{"compound": "Ni₂Mo₃O₈", "space_group": "No. 186", "system": "neutral Mo vacancy, simulation box of 26 atoms", "method": "DFT-LDA", "total magnetization of the cell [μ_B]": 8, "maximum atom-resolved spin moment [μ_B]": 1.515}
{"compound": "KSnFI2", "space_group": "P21/m", "system": "Te substituting for I (5-fold site), 1 in 12", "method": "DFT-LDA", "total magnetization of the cell [μ_B]": 0.969, "maximum atom-resolved spin moment [μ_B]": 0.390}
{"compound": "LaMoO₄F", "space_group": "No. 12", "system": "N at the O position (site 1 of 3), 1 of 16 replaced", "method": "GGA-PBEsol", "total magnetization of the cell [μ_B]": 1, "maximum atom-resolved spin moment [μ_B]": 0.495}
{"compound": "GaAs", "system": "Na at the Ga position, 1 of 16 replaced", "method": "r2SCAN meta-GGA", "remark": "doubtful: the moment doesn't fit the electron count, so bands are partly filled on this k-mesh", "total magnetization of the cell [μ_B]": 0.889, "maximum atom-resolved spin moment [μ_B]": 0.070}
{"compound": "wurtzite MgTe", "space_group": "P63mc", "system": "Re substituting for Mg, 1 in 24", "method": "GGA-PBEsol", "total magnetization of the cell [μ_B]": 5, "maximum atom-resolved spin moment [μ_B]": 3.097}
{"compound": "Na₂InRhO₄", "space_group": "No. 10", "system": "Mg at the Na position (site 1 of 2), 1 of 8 replaced", "method": "Hartree-Fock", "total magnetization of the cell [μ_B]": 1, "maximum atom-resolved spin moment [μ_B]": 0.823}
{"compound": "Cu₂ZnSiSe₄", "space_group": "No. 31", "system": "Bi at the Si position, 1 of 4 replaced", "method": "r2SCAN meta-GGA", "total magnetization of the cell [μ_B]": 0.926, "maximum atom-resolved spin moment [μ_B]": 0.100}
{"compound": "Zr₃TiO₈", "space_group": "No. 42", "system": "Y at the Zr position (4-fold site), 1 of 6 replaced", "method": "GGA-PBEsol", "remark": "doubtful: it relaxed to a cell whose proportions differ from the given one's by over 8%", "total magnetization of the cell [μ_B]": 0.914, "maximum atom-resolved spin moment [μ_B]": 0.095}
{"compound": "CaO", "system": "Ag at the Ca position, 1 of 27 replaced", "method": "GGA-PBEsol", "total magnetization of the cell [μ_B]": 1, "maximum atom-resolved spin moment [μ_B]": 0.325}
{"compound": "alpha-CuGaO₂", "system": "Au at the Ga position, x_Au = 14.3%", "method": "r2SCAN meta-GGA", "total magnetization of the cell [μ_B]": 2, "maximum atom-resolved spin moment [μ_B]": 0.796}
{"compound": "MgZnSSe", "space_group": "No. 6", "system": "Cl at the Se position (site 4 of 4), 1 of 8 replaced", "method": "r2SCAN meta-GGA", "total magnetization of the cell [μ_B]": 0.927, "maximum atom-resolved spin moment [μ_B]": 0.182}
{"compound": "ScBi₂SbSe₆", "system": "P at the Se position (site 2 of 6) in a sheet, 1 of 24 replaced", "method": "HISS", "remark": "doubtful", "total magnetization of the cell [μ_B]": 1}